DFT results

DFT-PBEsol gives orthorhombic Sn8AuNi (#21) (biaxial ε_∥ = -2%, (001) plane) an average volume per atom of 23 Å³ per atom.